Calculated properties

| Formula | Case | Theory | Remark | net Ir GPC at 400 °C [atoms/nm²] |
|---|---|---|---|---|
| two-step (AB) thermal ALD of Ir on single-crystal Ir(111), A = IrH(PF3)4, B = O3 | doses: 10 Pa for 2 s then 100 Pa for 10 s, with 5 s purges | a mean-field microkinetic model on optB88-vdW//rev-vdW-DF2 (worse than guessing on published processes) | this model missed its lab check; saturation is unsure, as dense layers rebuild the surface; no growth of Ir; that may be false, as this functional puts deposition too far uphill; not yet steady; the outcome rests on a by-product's vapour pressure, which is very unsure | 0.073 |